Calculated properties

Task: estimate the DFT-LDA result for a Ga-on-Pt substitution (GaPt) (site 3 of 3) in tetragonal Pt5Au in P4/mmm (1 of 20 replaced) (remark: doubtful: it includes the strain energy of another functional's geometry).
Answer: substitutional energy -1.75 eV

Q: What does MS0 give for an O-on-S substitution (OS) in tetragonal Cs3RbS2 in P-4m2 (1 of 16 replaced) (remark: doubtful: it includes the strain energy of another functional's geometry)?
A: The substitutional energy is 0.78 eV.

Task: estimate the GGA-PBEsol result for a Si-on-Ga substitution (SiGa) in monoclinic Ti3Zn2Ga in C2/m (1 of 6 replaced).
Answer: substitutional energy -0.40 eV

Q: What does PET-OMat-S (machine-learned potential) give for a Ru-on-Bi substitution (RuBi) in anti-ThCr2Si2-type La2BiO2 (1 of 5 replaced)?
A: The substitutional energy is 3.90 eV.

Task: estimate the GGA-PBEsol result for a Nb-on-Ti substitution (NbTi) (site 1 of 2) in orthorhombic Ti3Rh in Cmcm (1 of 24 replaced).
Answer: substitutional energy 0.07 eV

Q: What does SCAN give for an In-on-Si substitution (InSi) (site 4 of 9) in monoclinic Ge5Si9C2 in Pm (1 of 18 replaced) (remark: doubtful: it includes the strain energy of another functional's geometry)?
A: The substitutional energy is 1.36 eV.

Task: estimate the DFT-LDA result for Sb substituting for Bi in MgIn8Bi6 in R-3 (1 in 12) (remark: doubtful: it includes the strain energy of another functional's geometry).
Answer: substitutional energy -0.09 eV

Task: estimate the r²SCAN result for Al substituting for Si in TiTa2Si2 in P4/mbm (1 in 12).
Answer: substitutional energy 0.89 eV